PBEsol run on Ta-V-Ru compound Ta2VRu5 in Pbam (remark: without LO-TO splitting) finished: ω_max(Γ) = 268 cm⁻¹
PBEsol run on Ta2NbAsP2 in Amm2 (remark: without LO-TO splitting) finished: ω_max(Γ) = 375 cm⁻¹
MACE-MPA-0 (machine-learned potential) run on Zr-Pd-Ni-Al compound Zr2Pd3NiAl2 in P3m1 (remark: without LO-TO splitting) finished: ω_max(Γ) = 317 cm⁻¹
PBEsol run on V-W-Ru compound V3WRu2 in Cmmm (remark: without LO-TO splitting) finished: ω_max(Γ) = 307 cm⁻¹
PET-OMat-S (machine-learned potential) run on Co-Cu-Al compound CoCu5Al4 in C2/m (remark: without LO-TO splitting) finished: ω_max(Γ) = 377 cm⁻¹
PBEsol run on Cs2RuO2Cl4 in I4/mmm (remark: without LO-TO splitting) finished: ω_max(Γ) = 894 cm⁻¹
PBEsol run on magnesium lanthanum silver silicide (MgLaAgSi2) in I-4m2 (remark: without LO-TO splitting) finished: ω_max(Γ) = 425 cm⁻¹
PBEsol run on Mn-Zn-Ga compound Mn5ZnGa4 in P4/mmm (remark: without LO-TO splitting) finished: ω_max(Γ) = 274 cm⁻¹
MACE-MPA-0 (machine-learned potential) run on W-Ru compound WRu3 in I4/mmm (remark: without LO-TO splitting) finished: ω_max(Γ) = 152 cm⁻¹
MACE-MPA-0 (machine-learned potential) run on Pd-Au-Ag-In compound Pd2AuAg2In2 in C2/m (remark: without LO-TO splitting) finished: ω_max(Γ) = 148 cm⁻¹
PBEsol run on Pd2NiSn4 in R-3m (remark: without LO-TO splitting) finished: ω_max(Γ) = 243 cm⁻¹
PBEsol run on Ti-Co-Al compound TiCo3Al2 in Cmmm (remark: without LO-TO splitting) finished: ω_max(Γ) = 403 cm⁻¹
PET-OMAD-S (machine-learned potential) run on Sr2HfTe4 in Pbam (remark: without LO-TO splitting) finished: ω_max(Γ) = 165 cm⁻¹
PET-OMat-S (machine-learned potential) run on titanium molybdenum carbide (Ti5MoC6) in C2/m (remark: without LO-TO splitting) finished: ω_max(Γ) = 712 cm⁻¹
PBEsol run on scandium iridium oxide (Sc3IrO) in R-3c (remark: without LO-TO splitting) finished: ω_max(Γ) = 427 cm⁻¹
MACE-MPA-0 (machine-learned potential) run on YNi2Ga in P63/mmc (remark: without LO-TO splitting) finished: ω_max(Γ) = 230 cm⁻¹